Compound  Symmetry  System  Method  Result
Re6CoNi  P-6m2  -  SCAN  density of states within about 0.2 eV of the Fermi level 0.786 states/eV per atom
MgSc2Fe  P4/mmm  +2% biaxial strain in the (001) plane, other dimensions held  revTPSS  density of states within about 0.2 eV of the Fermi level 0.423 states/eV per atom; energy relative to the unstrained cell 7.428 meV/atom; mean in-plane stress, positive in tension 3.747 GPa
LaRhP  I41md  -  HSE06 hybrid DFT  density of states within about 0.2 eV of the Fermi level 0.398 states/eV per atom
TaTi₂Se₆  C2/m  (001) plane strained biaxially by -1.2%  rVV10  density of states within about 0.2 eV of the Fermi level 0.465 states/eV per atom; energy relative to the unstrained cell 1.380 meV/atom; mean in-plane stress, positive in tension -0.782 GPa
Zr₃Se₂Te₄  P3̄m1  -  r2SCAN+D3(BJ)  density of states within about 0.2 eV of the Fermi level 0.242 states/eV per atom
Fe₂Co₂Ga  R3̄m  -  DFT-LDA  density of states within about 0.2 eV of the Fermi level 0.605 states/eV per atom; spin polarisation near the Fermi level -23.43 %; shear modulus (Hill average) 95.48 GPa; Young's modulus (Hill average) 251.6 GPa; elastic constant C11 420.2 GPa; elastic constant C12 163.2 GPa
BaCa2Sn  Cmcm  -  HSE06 hybrid DFT  density of states within about 0.2 eV of the Fermi level 0.214 states/eV per atom; shear modulus (Hill average) 15.02 GPa; Young's modulus (Hill average) 37.09 GPa; Poisson's ratio (Hill average) 0.234; longitudinal speed of sound in a polycrystal 3.552 km/s; transverse speed of sound in a polycrystal 2.092 km/s
CdI2-type TiTe₂  -  uniaxial [112̄0] strain of +0.5%  r2SCAN+D3(BJ)  density of states within about 0.2 eV of the Fermi level 0.422 states/eV per atom; mean Fermi velocity 4.009 10⁵ m/s; energy relative to the unstrained cell 0.136 meV/atom; uniaxial stress, positive in tension 0.346 GPa